Computed values

When a Ge•(Si₂Ge) dangling bond near the relaxed Si₀.₅Ge₀.₅(001)/SiO₂ boundary (1.4 Å into the Si0.5Ge0.5 from interface 1, total charge 0, reaction: Ge-F + H2O → Ge-OH + HF) is calculated with RPBE (remark: one path at one site in one model; not checked against measurements), the E(initial) w.r.t. isolated passivated site (q = 0) + gas-phase H₂O is 0.48 eV, the energy of the activated complex (ref. charge-neutral passivated site alone and free H₂O) is 1.38 eV and the E_final − [E(isolated neutral passivated site) + E(H₂O, gas)] is 0.72 eV.
When diffusion of the interstitial Cu along the Σ3 (111)[1-10] symmetric tilt grain boundary in rock-salt TiN is calculated with RPBE (remark: not checked against measurements), the migration barrier E_m, [1-10] direction is 0.58 eV, the migration barrier E_m, [11-2] direction is 0.58 eV, the lowest-direction migration energy relative to bulk is -0.50 eV and the migration barrier in the easiest direction minus the bulk's, plus the segregation energy is -0.63 eV.
When a C atom (in C9H17N2Zr; bonded to 3 H and N; one of 4 alike) of the adsorbed product of the step Si-H* + ZrCp(NMe2)3 → Si-Zr(C5H5)(NMe2)2* + HNMe2 on H/Si(100)-(2×1) (1 ML, one H per dimer atom) (adsorbed at a surface density of 0.85 × 10¹⁴ per cm²) is calculated with HSE06 ΔSCF on r2SCAN+rVV10 geometries (remark: not checked against measurements; the product may have lower forms), the C 1s core-level shift (CLS) referenced to C with 3 H and one N as bonded neighbors in an isolated ZrCp(NMe2)3 molecule is -0.25 eV.
We ran PBEsol (partly with r2SCAN force constants) + T-matrix and Boltzmann transport on the Fe interstitial in zinc oxide (ZnO) (charge state +2, 4 unpaired electrons, free-carrier scattering neglected, defect concentration 1 × 10²⁰ cm⁻³, directionally averaged) (remark: the same calculation in r2SCAN missed its lab check on dopants that give free carriers; the defect's scattering is probably a little low; leaves out scattering by the defect's spin or reorientation; sensitive to a small gap between the defect's levels) and found that its lattice contribution to the thermal conductivity at 200 K is 38.0 W m-1 K-1, its lattice contribution to the thermal conductivity at 400 K is 20.7 W m-1 K-1 and its lattice contribution to the thermal conductivity at 600 K is 13.9 W m-1 K-1.